We ran DFT (r2SCAN) on diffusion of interstitial helium in tetragonal Ru₂Al₃ [I4/mmm] (at the highest saddle for diffusion in three dimensions, He next to 2 Ru and 2 Al) (remark: rough, from a coarse k-mesh) and found that its relaxation volume is 9.0 Å^3.
When the dissociation of SiHI₂* into SiI₂* and H* on the Si-terminated Mo₃Si(110) surface precovered with 11.8 Si atoms/nm² (1.35 nm² cell) is calculated with rev-vdW-DF2 (remark: this method missed its lab check on clean surfaces' barriers; the surface itself rearranges; an adsorbed state may be short-lived), the E_a,rev (from separately adsorbed products) is 0.99 eV.
We ran RPBE on r²SCAN geometries on vanadium in place of an titanium atom in amorphous Ti₃₅Al₁₅N₅₀ (mean over sites) (remark: not checked against measurements; a learned potential made the glass; only 2 sites gave a value; sites were chosen for an easy hop of the host's atom) and found that its impurity–vacancy binding energy with a neighboring V_Ti (positive values mean attraction) is -0.14 eV and its Q − Q_self for the vacancy hop, with Ti as the self-diffusing atom (barrier difference less binding) is 0.37 eV.
When the carbon-germanium pair (C(Si)–Ge(Si)) in α-quartz SiO₂ (net spin 0 μB at charge 0 and 1 μB at charge -1) is calculated with DFT (r2SCAN) (remark: one charge is never the lowest (negative U); from an extrapolated curve; such values missed their lab check), the E_rel (q = -1, from the q = 0 geometry) is 2.64 eV.
We ran hybrid DFT (HSE06) on an N vacancy near the interface of SiO2 on Si3N4 (model 2) (6.3 Å into the amorphous Si3N4 from interface 2, at a site bonded to 3 Si) (remark: one site in one model; the defect moves or rebonds away from this site; this method missed its lab check) and found that its Fermi-contact term A_iso for Si-29, atom of highest spin density, q = -2 is -1070.3 MHz.
We ran LAK on r²SCAN geometries on an In atom (bonded to 5 O; 2.91 Å from the defect) at interstitial H (charge +1; as a hydroxyl; nearest metals In at 2.6 Å, Ga at 2.7 Å, In at 2.7 Å, In at 2.9 Å and In at 3.0 Å) in amorphous In-Ga-Zn oxide (In:Ga:Zn = 3:1:1) (remark: such values missed their lab check, which had only other elements; a learned potential made the glass) and found that its ¹¹⁵In NMR quadrupolar coupling parameter C_Q is -188 MHz.
When C diffusion along the coincidence interface of Cu(111) with C-terminated 3C-SiC(-1-1-1) (matched at 13:9 surface cells, rotated by 13.9°, SiC strained by -1.4% and -1.4%) is calculated with DFT (r2SCAN) (remark: this method missed its lab check; an idealized interface), the segregation energy referenced to the solute's lowest-energy site in bulk Cu (negative values favor segregation) is -0.31 eV.
When an In atom (bonded to 6 O; 3.43 Å from the defect) at an O vacancy holding two H (charge 0; as two H on metals; the missing O was bonded to 1 In and 2 Ga; nearest metals Ga at 2.0 Å, Ga at 2.1 Å, In at 2.4 Å, In at 2.9 Å and Ga at 3.6 Å) in a-InGaO (In:Ga = 2:1) is calculated with HSE06 on r²SCAN geometries (remark: such values missed their lab check, which had only other elements; a learned potential made the glass), the ¹¹⁵In NMR quadrupolar coupling parameter C_Q is 208 MHz.